B4 Ga1 N5 (space group #160); DFT (r2SCAN); average electron effective mass 0.49 m₀
Cd6 Se5 Te1 (space group #8), +1.6% biaxial strain in the (100) plane; DFT-LDA (remark: doubtful: the gap is so narrow that the bands may be inverted); average electron effective mass 0.04 m₀
Cl4 Pb1 Sn1 (space group #12); WC; average electron effective mass 0.78 m₀
Bi1 K1 O6 Zr2 (space group #38); DFT (PBE); average electron effective mass 1.07 m₀
CsRbCl2 (space group P4/mmm), -1% biaxial strain in the (001) plane; DFT (PBE); average electron effective mass 0.37 m₀
wurtz-stannite Li₂CdSnS₄, +3.6% biaxial strain in the (001) plane, other dimensions held; rev-vdW-DF2; average electron effective mass 0.25 m₀
magnesium tin nitride (MgSnN₂) (space group #166); WC; average electron effective mass 0.15 m₀
In5S5Cl (space group P21/m); DFT (PBE) (remark: doubtful: the k-points may have missed a band edge, or a crossing of bands); average electron effective mass 0.44 m₀
Ba2 Ca1 Hf3 O9 (space group #164); DFT (r2SCAN); average electron effective mass 0.49 m₀
ordered Ge₀.₅Si₀.₅O₂ (space group #4), at 4 GPa; DFT-LDA; average electron effective mass 0.50 m₀
Al2 O6 Sr1 Zr1 (space group #123), at 2 GPa; r2SCAN+D3(BJ); average electron effective mass 0.64 m₀
AsNbO4 (space group Cmmm); DFT (r2SCAN); average electron effective mass 0.28 m₀
ordered Hf₀.₅Ti₀.₅O₂ (space group #113); PW91 (remark: doubtful); average electron effective mass 3.45 m₀
Al2 Ga5 In1 Se8 (space group #156); r2SCAN+D3(BJ); average electron effective mass 0.55 m₀
ordered Sn₀.₂Si₀.₃Ge₀.₅ (space group #5); DFT (PBEsol) (remark: doubtful); average electron effective mass 0.12 m₀
Cr1 Mo1 O6, atomically thin sheet, -0.5% biaxial strain in its plane; DFT (PBEsol); average electron effective mass 0.92 m₀
Ga3AlSbAs3 (space group Pm); DFT (PBEsol) (remark: doubtful: the gap is so narrow that the bands may be inverted); average electron effective mass 0.03 m₀
WMoSe4, sheet, +2.25% uniaxial strain along a shortest lattice vector; DFT (PBEsol); average electron effective mass 0.42 m₀
Ga1 In1 S1 Se1 (space group #156); GLLB-SC; average electron effective mass 0.15 m₀
K1 Li1 O6 Ta2 (space group #146); DFT (PBEsol); average electron effective mass 1.12 m₀
BaMgTe2O7 (space group Ama2), -1.5% uniaxial strain along [100]; LAK; average electron effective mass 0.98 m₀
ordered W₀.₇₅Mo₀.₂₅Se₂ (space group #44), +1.5% uniaxial strain along [001]; GFN1-xTB (tight binding); average electron effective mass 0.88 m₀
zinc-blende GaAs (space group F-43m); DFT-LDA; average electron effective mass 0.02 m₀; vs experimental value: electron mass = 0.066 m_e (band edge)
O3 Si1 Sn1 (space group #221); revPBE; average electron effective mass 0.29 m₀